| Formula | Case | Method | Remark | Result |
|---|---|---|---|---|
| monoclinic Hf₀.₅Zr₀.₅O₂, space group P21/c | polar-phase (001) in-plane lattice, ε_∥ = -1%, this phase in its lowest-energy epitaxial orientation, single quasirandom Hf₁₆Zr₁₆O₆₄ supercell | r2SCAN+rVV10 | - | monoclinic angle 98.3 degrees; volume per cation site 34.01 Å³; mean in-plane stress (positive if tensile) -5.2 GPa |
| hydroxylated m-ZrO₂(-111) (4.5 bridging OH nm⁻²) | reaction O-H* + O-Hf(NEtMe)3* → (O)2Hf(NEtMe)2* + HNEtMe (later ligand exchange; following O-H* + Hf(NEtMe)4 → O-Hf(NEtMe)3* + HNEtMe; the grafted Hf is bonded to two O of the surface), 1.33 nm² slab cell | ωB97M-V//r2SCAN+rVV10 | r2SCAN+rVV10 missed its lab check on barriers | activation barrier 1.35 eV; reverse barrier (from the adsorbed products) 0.34 eV |
| OSiO* → SiO* + O* on Mo(110) | - | r2SCAN+rVV10//rev-vdW-DF2 | the same calculation in rev-vdW-DF2 missed its lab check | activation barrier from the adsorbed reactant 0.20 eV |
| an O vacancy near the interface of amorphous Al2O3 on amorphous InGa3Zn2O8 | 0.3 Å into the amorphous InGa3Zn2O8 from interface 1, at a site bonded to 1 Al + 1 Ga + 1 Zn | HSE06 hybrid DFT | one site in one model; shallow levels aren't counted; includes a wider rearrangement of the stack; a lower structure may be missing | stable charge across the gap of amorphous InGa3Zn2O8 2 e |
| short-circuited Al(111)/Hf₀.₅Zr₀.₅O₂(001)/Al(111) capacitor with a polar Pca2_1 film | 8 cation layers thick, ordered alloy, fcc Al strained to match the film, abrupt interfaces, single domain, polarization relative to cubic fluorite | PBEsol in Quantum ESPRESSO on r2SCAN+rVV10 geometries | the same calculation in HSE06 missed its lab check; the electrode is strained by up to 6.9% | electron barrier (interface that the polarization points away from) 1.26 eV; electron barrier (interface that the polarization points toward) 1.27 eV; hole barrier (interface that the polarization points away from) 2.77 eV; hole barrier (interface that the polarization points toward) 2.76 eV |
| gaseous (CH3)3SiCHSi(CH3)3 | - | ωB97M-V//ωB97X-D3(BJ) | not checked against measurements | adiabatic electron affinity 1.53 eV |
| (2×2)-O/Ru(0001) (0.25 ML, hcp hollow) | N atom (in C2H6N; bonded to 2 C, and to 2 Ru of the surface) of the adsorbed product of the step Hf(NMe2)4 → Hf(NMe2)3* + NMe2*, at a coverage of 0.99/nm² | r2SCAN+rVV10 | the product may have lower forms | shortest bond length N-C 1.46 Å; longest bond length N-C 1.47 Å; shortest bond length N-Ru (to the surface) 2.09 Å; longest bond length N-Ru (to the surface) 2.11 Å; height above the adsorbate-free surface's top heavy atom 0.6 Å |
| gas-phase dissociative electron attachment e⁻ + W(tBu)F5 → WF5⁻ + tBu | - | PBE0-D3(BJ)//ωB97X-D3(BJ) | not checked against measurements | thermochemical threshold energy at 0 K -0.59 eV |